DFT results

r2SCAN+rVV10 gives a freestanding nanosheet of polar Pmn2_1-phase HfO2 with (011) faces and 5 cation layers (Miller indices referred to a 3.4 × 5.1 × 3.8 Å cell, under +1.5% biaxial strain, clean surfaces) (remark: not checked against measurements) an effective coordination number in cation layer 1, counted from the positively polarized surface of 5.8, an effective coordination number in cation layer 2, counted from the positively polarized surface of 6.7, an effective coordination number in cation layer 3, counted from the positively polarized surface of 6.7, an effective coordination number in cation layer 4, counted from the positively polarized surface of 6.7 and an effective coordination number in cation layer 5, counted from the positively polarized surface of 5.8.

HSE06 on r2SCAN+rVV10 geometries gives polar orthorhombic (Pca21) ZrO2 with Ge on 6.25% of the cation sites ((001) film at +1% biaxial strain, one quasi-random Zr30Ge2O64 cell, lowest unconstrained path found for polarization reversal in 32 formula units) a theoretical bandgap energy (at the transition state) of 5.65 eV.

r2SCAN+rVV10 gives the short-circuited ZrN(111)/wz-Al0.75Sc0.25N(0001)/ZrN(111) heterostructure with each electrode terminated by its Zr plane (single-domain film of 8 cation layers, zigzag-chain ordering of the minority cation, abrupt interfaces, rocksalt ZrN coherently strained to the film) (remark: not checked against measurements; a band edge is near the Fermi level in r2SCAN+rVV10, so carriers may spill into the film) a normal component of the electric field within the film (negative if directed against the polarisation) of 6.9 MV/cm.

DFT (PBEsol) predicts that the rutile TiO2 STGB with boundary plane (102) and tilt axis [010] (remark: not checked against measurements; may depend on the cell's size) has a specific grain boundary energy of 0.811 J/m².